According to DFT-LDA, rutile TiO2 ((111) film strained 25% of the way to the lattice of RhO2, space group Cmmm, the ideal rutile cell's axes a ≤ b) (remark: the same calculation in r2SCAN+rVV10 missed its lab check; r2SCAN+rVV10 missed a lab check of how strain shifts anatase's soft mode; undoped rutile TiO2 comes out much too soft) has a soft TO mode frequency for E ∥ a of 111 cm⁻¹, a soft TO mode frequency for E ∥ b of 111 cm⁻¹, a soft-mode frequency ωs in the c direction of 88 cm⁻¹, a fractional soft-mode contribution to ε_ion along a of 0.65, a soft-mode fraction of the ionic dielectric constant along b of 0.65 and a relative weight of the soft mode in the phonon part of the permittivity (E ∥ c) of 0.26.
According to DD-RSH-CAM, a substitutional vanadium impurity at the Zn site in ZnInGaO4 (IGZO) in R3m (remark: this method missed its lab check on levels) has a photoluminescence linewidth at room temperature for recombination of a conduction-band electron with the defect in charge state +3 of 0.84 eV.
According to transition-state theory on r2SCAN+rVV10, RuO4 adsorbed on a full inhibitor layer of 2,2,6,6-tetramethyl-3,5-heptanedione (enol) (bound by Hthd → C11H19O2* + ½ H2; 1.3 per nm²), less one molecule per cell, on clean copper (111) surface (A = 1.48 nm² per cell) (remark: not checked against measurements; a better pose may have been missed; the inhibitors move aside, over an unknown barrier; with estimated vibrations) has an activation energy for molecular desorption from the Arrhenius equation at 250 °C of 3.92 eV, a log10 of the prefactor of molecular desorption in s⁻¹ at 250 °C of 17.0, a log10[k_des,mol (s⁻¹)] at 150 °C of -29.7, a log10[k_des,mol (s⁻¹)] at 250 °C of -20.7 and a log10[k_des,mol (s⁻¹)] at 350 °C of -14.7.
According to ωB97M-V//PBE0-D3(BJ), the gas-phase reaction MgF2 + H2O → MgF(OH) + HF (remark: not checked against measurements) has a reaction enthalpy ΔHr at T = 298 K of 56.6 kJ/mol, a ΔrG (298 K, 1 bar) of 53 kJ/mol, a ΔrG (500 K, 1 bar) of 50 kJ/mol and a ΔrG (700 K, 1 bar) of 47 kJ/mol.